First-principles data

At the PBE+D3(BJ) level, ordered Zr₀.₅Hf₀.₅S₂ (P6̄m2) shows a ΔEf of -1.5 eV atom⁻¹.